First-principles data

| Formula | Case | Method | Remark | Result |
|---|---|---|---|---|
| clean anatase TiO$_{2}$(101) surface | Cl atom (bonded to Zr) of intact adsorbed ZrCl4, coverage 0.86 per nm² | r2SCAN+rVV10 | - | Cl-Zr bond distance 2.35 Å; height h above the top non-H atom of the adsorbate-free slab 3.7 Å |
| F-covered AlN(0001) (3 F per 4 topmost Al) | Cl atom (bonded to Zr, and to Al of the surface; one of 2 alike) of intact adsorbed ZrCl4, coverage 1.00 per nm² | r2SCAN+rVV10 | the slab has an unscreened polarization field; a bond of the surface opens | Cl-Zr bond distance 2.61 Å; d(Cl–Al_surf) 2.29 Å; height h above the top non-H atom of the adsorbate-free slab 0.6 Å |